Computed values

Formula; Symmetry; Case; Theory; Remark; Result
gas-phase ligand-exchange reaction WO2Cl2 + SiH2Cl2 → WH(O)2Cl + SiHCl3; -; -; transition-state theory with Eckart tunneling on CCSD(T)//ωB97X-D3(BJ); "not checked against measurements; its basis overbinds saddles with such heavy atoms, so the barrier is probably too low"; "decadic logarithm of the reaction rate constant in cm³ per molecule per second at 100 °C in the high-pressure limit -29.8; decadic logarithm of the reaction rate constant in cm³ per molecule per second at 200 °C in the high-pressure limit -26.7; decadic logarithm of the reaction rate constant in cm³ per molecule per second at 300 °C in the high-pressure limit -24.7; decadic logarithm of the reaction rate constant in cm³ per molecule per second at 400 °C in the high-pressure limit -23.2"
α-cristobalite SiO2(101) surface with 4.9 single silanols/nm²; -; "etch step (*O)3SiF + H2O(g) → (*O)2SiF(OH) + *OH (H2O breaking the Si-O back bond; biaxially strained by +4%), cell area 1.76 nm²"; RPBE//r2SCAN+rVV10; "r2SCAN+rVV10 missed its lab check on barriers; a higher saddle may lie on the way; the reference surface relaxed to a lower form"; "ΔE‡ relative to the adsorbed reactants 1.82 eV; E(TS) − E(separated reactants) 1.42 eV; energy barrier for the reverse reaction 0.72 eV"
an O vacancy near the interface of amorphous La2O3 on amorphous SiO2; -; 1.8 Å into the amorphous La2O3 from interface 1, at a site bonded to 4 La, Fermi level at the VBM of amorphous La2O3, against O2 molecules; HSE06; "one site in one model; the defect moves or rebonds away from this site; not converged with the cell's size; a lower structure may be missing; not checked against measurements"; formation energy (q = +2) -2.31 eV
4H-SiC; P63mc; Re on Si's site, in its lowest form at each charge; HSE06; not checked against measurements; "min eig(P_ij), elastic dipole tensor, q = +1, E_F − E_VBM = 0 (positive for expansion) 3.8 eV; middle eigenvalue of the elastic dipole tensor, charge state +1, E_F at the valence band maximum (positive for lattice expansion) 11.1 eV; largest principal value of the elastic dipole tensor in charge state +1 with the Fermi level at the VBM (positive for lattice expansion) 11.1 eV"
clean Si(001)-(2×1) surface; -; band of the rock of SiH2 bonded to Cl and Ge (one mode per cell) at the reacting site after the step SiH3Cl(g) → SiH2Cl* + H* (at neighbouring atoms of two dimers in one row (bare Si and bare Ge)), 2.4 nm² surface cell; rev-vdW-DF2; the product may have lower forms; harmonic frequency 455 1/cm
amorphous indium-zinc oxide (2:1 In:Zn); -; "O atom (bonded to 2 In and 2 Zn; 3.66 Å from the defect) at interstitial H (charge +1; as a hydroxyl; nearest metals Zn at 2.4 Å, In at 2.5 Å, Zn at 2.5 Å, In at 2.9 Å and Zn at 3.1 Å)"; LAK on r2SCAN geometries; "such values missed their lab check; a learned potential made the glass"; ¹⁷O C_Q 2.15 MHz
HfZrO4; Pc; complex formed by a Sc atom occupying a Hf lattice site and a W atom occupying a Hf lattice site, polar orthorhombic phase, Hf and Zr in alternate (001) planes, charge 0, spin 1/2, about C1 symmetry, nucleus: Zr with 7 O at 2.03 to 2.27 Å, 3.41 Å from the atom with the most spin; DD-PBE0 on HSE06 geometries; "hardly checked against measurements for such a metal; the isotropic part lacks core polarization"; axial hyperfine parameter b of ⁹¹Zr (defined by A∥ = a + 2b) -0.75 MHz
a-Si2N2O slab carrying 1.7 NH2, 3.4 OH and 3.4 NH per nm² of surface; -; etch step (*N)(*O)2Si(NH2) + HF(g) + HF(g) → (*N)(*O)SiF(NH2) + *OH + HF(g) (HF breaking the Si-O back bond, with a second HF as the proton's relay), at the silicon atom that originally has 1.63 and 1.64 Å Si-O bonds and 1.71 and 1.72 Å Si-N bonds, losing the 1.63 Å bond, 1.18 nm² per cell; transition-state theory on HSE06-D3(BJ)//r2SCAN+rVV10; "r2SCAN+rVV10 missed its lab check on barriers; a higher saddle may lie on the way; its edge-sharing tetrahedra may be unusually reactive; one patch of a glass that a learned potential made; one site of one small amorphous model; the products lie above the transition state; the surface is metastable, as it has a lower form"; "log10(k/s⁻¹) for barrier crossing from the adsorbed state at 25 °C -9.2; log10(k/s⁻¹) for barrier crossing from the adsorbed state at 250 °C 0.1; log10(k/s⁻¹) for barrier crossing from the adsorbed state at 600 °C 5.1"
a-InGaZnO (In:Ga:Zn = 10:1:1); -; "In atom (bonded to 5 O; 3.47 Å from the defect) at an O vacancy (charge 0; the missing O was bonded to 2 Ga and 1 Zn; nearest metals Ga at 1.5 Å, Ga at 1.7 Å, Zn at 2.1 Å, Ga at 3.2 Å and In at 3.5 Å)"; r2SCAN; "such values missed their lab check, which had only other elements; a learned potential made the glass; it may ionize in a larger cell"; "¹¹⁵In NQCC (C_Q) -247 MHz; quadrupole asymmetry parameter η 0.37"
amorphous Al2O3 (bare surface); -; "etch step *AlBr + HBr(g) → *AlBr-Br + H (on 1 Br) (HBr splitting its H-Br bond; once the site has reacted with 1 HBr), before the step the site Al has bonds of 1.71, 1.79 and 1.82 (to O) and 2.27 Å (to Br), 1.11 nm² slab cell"; r2SCAN+rVV10; "not checked against measurements; a lower path may exist; one patch of a glass that a learned potential made"; "ΔE‡ relative to the adsorbed reactants 0.88 eV; E(TS) − E(separated reactants) 0.28 eV"
monoclinic P21/c ZrO2; -; ε_xx = ε_yy = -2% referred to the polar phase's (101) plane, this phase's own lowest-energy orientation; r2SCAN+rVV10; "not checked against measurements; the monoclinic phase is strongly distorted"; energy difference from the polar Pca2_1 film, E − E_film(Pca2_1) 30.5 meV per formula unit
monoclinic HfO2; P21/c; Lu on Hf's site next to Ta on Hf's site, in its lowest form at each charge; HSE06; "the supercell may bias an open shell's anisotropy; not checked against measurements"; "ΔE_form at ε_vol = -1.5% (hydrostatic), q = +1, E_F at VBM 22 meV; ΔE_form at ε_vol = +1.5% (hydrostatic), q = +1, E_F at VBM -46 meV; strain-induced shift in formation energy under -2% in-plane biaxial strain on (001), q = +1, E_F = E_VBM 9 meV; strain-induced shift in formation energy under +2% in-plane biaxial strain on (001), q = +1, E_F = E_VBM -89 meV; change in defect formation energy at -1% strain under uniaxial stress along [100], charge state +1, Fermi level at the VBM -2 meV; change in defect formation energy at +1% strain under uniaxial stress along [100], charge state +1, Fermi level at the VBM -8 meV"
rutile SnO2; P42/mnm; Cr on Sn's site, net spin 2 μB at charge 0 and 3 μB at charge -1; HISS + one-dimensional multiphonon theory with HSE06 coupling; "other routes probably dominate; such values missed their lab check badly, and real capture can be far faster"; "σ_n(T = 300 K) for direct multiphonon capture of an electron at a defect of charge 0 2.8e-22 cm²; direct nonradiative multiphonon hole capture cross section at T = 300 K, initial charge state -1 2.8e-15 cm²"
IrSi; Pnma; interstitial Mg; optB86b-vdW on r2SCAN geometries; "not checked against measurements; it pushes an atom of Ir off its site"; E_sol(Mg) vs. bulk Mg 1.48 eV
zinc-blende SiGe; -; vanadium atom occupying a Si lattice site, an ordered alloy, charge -1, spin 1, about Td symmetry, nucleus: Si with 4 Ge at 2.39 to 2.40 Å, 7.87 Å from the atom with the most spin, mean of 12 alike; HSE06; the isotropic part lacks core polarization; "weakest principal silicon-29 hyperfine coupling 1.00 MHz; intermediate-magnitude principal value of the ²⁹Si hyperfine tensor 1.00 MHz; largest-magnitude principal component of A(²⁹Si) 1.55 MHz"
Mo(110) (clean surface); -; "Co atom (in C11H10Co2O5; bonded to 4 C and Co, and to 2 Mo of the surface) of the adsorbed product of the step CCTBA → CO* + C11H10Co2O5* (CCTBA dissociates at its Co-C bond), coverage = 0.89/nm2"; PBEsol ΔSCF on r2SCAN+rVV10 geometries; "its lab check passed, but had no case like this; its calibration, in a metal, may not carry over; the product may have lower forms; less sure for a transition metal in a compound"; Co 2p3/2 core-level binding energy relative to E_F (calibrated against one experimental peak) 779.02 eV